DFT-PBEsol run on monoclinic PbGe3Si14C2 (Pm), (100) in-plane biaxial strain of +2% finished: energy relative to the unstrained cell = 9.197 meV/atom, mean in-plane stress, positive in tension = 3.802 GPa
SevenNet-0 (machine-learned potential) run on trigonal Zr2PdMn3Al2 (P3m1), (10-10) in-plane biaxial strain of -1.6% finished: energy relative to the unstrained cell = 4.860 meV/atom, mean in-plane stress, positive in tension = -3.113 GPa
MACE-MPA-0 (machine-learned potential) run on orthorhombic BaCr2O5 (Pmmn), +1.5% [001] uniaxial strain finished: energy relative to the unstrained cell = 0.533 meV/atom, uniaxial stress, positive in tension = 0.739 GPa
SevenNet-l3i5 (machine-learned potential) run on hexagonal YSi2 (P6/mmm), +1% [0001] uniaxial strain finished: energy relative to the unstrained cell = 0.664 meV/atom, uniaxial stress, positive in tension = 1.103 GPa
EAM (force field) run on D019 WCo3, +1.6% biaxial strain in (10-10), no Poisson relaxation finished: energy relative to the unstrained cell = -48.96 meV/atom, mean in-plane stress, positive in tension = -1.996 GPa
PET-OMat-S (machine-learned potential) run on trigonal ordered Sn0.5Ge0.4375Si0.0625 (P3m1), (11-20) in-plane biaxial strain of +1.5% finished: energy relative to the unstrained cell = 3.751 meV/atom, mean in-plane stress, positive in tension = 1.318 GPa
DFT-r2SCAN run on trigonal Mg2Hg6S5Se3 (P3m1), +2.4% biaxial strain in (11-20), no Poisson relaxation finished: energy relative to the unstrained cell = 10.65 meV/atom, mean in-plane stress, positive in tension = 2.619 GPa
DFT-r2SCAN run on trigonal InAl5P3Sb3 (P3m1), (0001) in-plane biaxial strain of +1.6% finished: energy relative to the unstrained cell = 5.435 meV/atom, mean in-plane stress, positive in tension = 2.098 GPa